Calculations on Cu₃AgCl₄ in I4̄2m, No. 121 (+1.6% biaxial strain in the (001) plane) with MACE-MPA-0+D3(BJ) (machine-learned potential) (remark: without LO-TO splitting) yield a top optical phonon of 235 cm⁻¹.
Calculations on Cs2NaInI4 in P2/m (+3% biaxial strain in the (001) plane, other dimensions held) with MACE-MPA-0 (machine-learned potential) yield an energy relative to the unstrained cell of 5.930 meV/atom and a mean in-plane stress, positive in tension of 0.599 GPa.